First-principles data

When HfZrNi (Fddd) is calculated with r2SCAN meta-GGA, the shortest Ni–Ni distance is 2.57 Å, the nearest-neighbour Hf–Ni distance is 2.67 Å and the nearest-neighbour Zr–Ni distance is 2.80 Å.

We ran r2SCAN+rVV10 on Mg2CdBr6 (P-31m) and found that its nearest-neighbour Mg–Br distance is 2.68 Å and its nearest-neighbour Cd–Br distance is 2.77 Å.

We ran r2SCAN meta-GGA on La3O3(PO4) (C2/m) and found that its nearest-neighbour P–O distance is 1.53 Å and its nearest-neighbour La–O distance is 2.33 Å.

We ran r2SCAN meta-GGA on Mg5Rh2Ag (Pbam) and found that its nearest-neighbour Mg–Ag distance is 2.69 Å and its nearest-neighbour Mg–Rh distance is 2.76 Å.

We ran r2SCAN meta-GGA on KBiCu2F8 (I422) and found that its nearest-neighbour Cu–F distance is 1.89 Å, its nearest-neighbour Bi–F distance is 2.36 Å and its nearest-neighbour K–F distance is 2.63 Å.

When Co2Al2Si (P-3m1) is calculated with r2SCAN meta-GGA, the nearest-neighbour Co–Si distance is 2.33 Å and the nearest-neighbour Co–Al distance is 2.42 Å.

We ran r2SCAN+rVV10 on C9H14AgN5S3 (P63/m) and found that its nearest-neighbour N–H distance is 1.03 Å, its nearest-neighbour C–H distance is 1.09 Å, its nearest-neighbour C–N distance is 1.18 Å, its nearest-neighbour C–S distance is 1.64 Å and its nearest-neighbour Ag–S distance is 2.77 Å.

We ran r2SCAN meta-GGA on Ca2Os3B5 (C2) and found that its shortest B–B distance is 1.66 Å, its nearest-neighbour Os–B distance is 1.95 Å and its nearest-neighbour Ca–B distance is 2.70 Å.

We ran r2SCAN+U on CoZrSbO6 (P42nm) and found that its nearest-neighbour Sb–O distance is 1.98 Å, its nearest-neighbour Co–O distance is 1.99 Å and its nearest-neighbour Zr–O distance is 2.06 Å.

We ran r2SCAN meta-GGA on Ti4Pd4Au (I4/mmm) and found that its shortest Pd–Pd distance is 2.76 Å and its nearest-neighbour Ti–Au distance is 2.77 Å.

We ran r2SCAN meta-GGA on KAg2(SeO3)2 (P-1) and found that its nearest-neighbour Se–O distance is 1.67 Å, its nearest-neighbour Ag–O distance is 2.26 Å and its nearest-neighbour K–O distance is 2.57 Å.

We ran r2SCAN meta-GGA on Y2Cu2Sn3 (Cmcm) and found that its nearest-neighbour Cu–Sn distance is 2.62 Å, its nearest-neighbour Y–Cu distance is 2.97 Å and its nearest-neighbour Y–Sn distance is 3.13 Å.